Calculated properties

A Mg substitutional on Zr complexed with an Y substitutional on Zr in baddeleyite (ZrO<sub>2</sub>) (charge 0, spin 1/2, about C1 symmetry, nucleus: Y with 7 O at 2.17 to 2.40 Å, part of the defect, 3.23 Å from the atom with the most spin) was studied in DD-PBE0 on HSE06 geometries, where its spin-up minus spin-down electron count in the atom's Voronoi cell equals 0.004 electrons. Within r2SCAN on HSE06 geometries, a Sr substitutional on Hf complexed with a W substitutional on Hf in monoclinic HfO<sub>2</sub> (charge +1, spin 1/2, about C1 symmetry, nucleus: W with 7 O at 1.80 to 2.24 Å, part of the defect, 3.87 Å from the atom with the most spin) (remark: this charge is never the stable one) is found to have a spin-up minus spin-down electron count in the atom's Voronoi cell of -0.001 electrons. Within hybrid DFT (HSE06), a Pd substitutional on Si in 4H-SiC in P6<sub>3</sub>mc, no. 186 (4H polytype, charge -2, spin 1, on the hexagonal site of Si, about C3v symmetry, nucleus: Si with 4 C at 1.80 to 1.90 Å, 3.08 Å from the atom with the most spin, mean of 3 alike) (remark: the ground state is unsure) is found to have a spin-up minus spin-down electron count in the atom's Voronoi cell of 0.009 electrons, a site-projected net spin of s character (PAW sphere) of 0.002 electrons, a site-projected net spin of p character (PAW sphere) of 0.003 electrons and a d-orbital spin population in the atom's PAW sphere of 0.001 electrons. Within r2SCAN on HSE06 geometries, Au on a lattice site complexed with the Mn interstitial in Si (charge 0, spin 2, about Cs symmetry, nucleus: Mn with 9 Si at 2.50 to 2.77 Å and 1 Au at 2.54 Å, part of the defect and with the most spin) (remark: sensitive to the k-mesh) is found to have a spin-up minus spin-down electron count in the atom's Voronoi cell of 3.791 electrons.